Simulation summary

- Au<sub>4</sub>Ti<sub>3</sub>C<sub>2</sub> [#164]: DFT (r2SCAN) shear modulus 67 GPa, Young modulus 177 GPa
- MgCdGe2N4 [Pc], (010) surface, against: water: r2SCAN+rVV10 semilocal IP 5.81 eV, electron affinity (semilocal DFT) 3.67 eV
- NaSnP [P63mc]: r2SCAN+rVV10 magnetic moment 0.0 μB/atom
- chalcopyrite beryllium silicon nitride [#122], V<sub>N</sub><sup>0</sup> center: DFT (r2SCAN) change in net magnetic moment per vacancy 1 Bohr magnetons